Calculated properties

zinc-blende CdTe [F-43m], Hg on Cd's site, charge 0, atom: Te with 3 Cd at 2.84 Å and 1 Hg at 2.85 Å, 2.8 Å from the defect | HSE06 ΔSCF on r²SCAN geometries (remark: such values missed their lab check, which had only other elements) | change in tellurium 3d binding energy from its perfect-crystal value: 0.00 eV
zinc-blende gallium monophosphide [F4̄3m, #216], complex formed by a tellurium-for-phosphorus substitution and interstitial hydrogen (Te(P)–Hᵢ), charge 0, atom: Te with 4 Ga at 2.61 to 3.03 Å, part of the defect | r²SCAN ΔSCF (remark: such values missed their lab check, which had only other elements; one k-point can split like atoms by about 0.3 eV) | Te 3d XPS chemical shift vs. Te on the P site (q = +1): -0.67 eV | initial-state contribution to the Te 3d core-level shift relative to substitutional Te on the P site in charge state +1: -0.69 eV | core-hole screening contribution to the Te 3d binding-energy shift with respect to substitutional Te_P with charge +1: 0.02 eV
diamond cubic elemental silicon [Fd3̄m, #227], complex formed by substitutional selenium and substitutional tellurium (Se(Si)–Te(Si)), charge +2, atom: Te with 3 Si at 2.58 Å, part of the defect | PBEsol ΔSCF on r²SCAN geometries (remark: such values missed their lab check, which had only other elements; one k-point can split like atoms by about 0.3 eV) | Te 3d XPS chemical shift vs. Te on the Si site (q = +2): -0.69 eV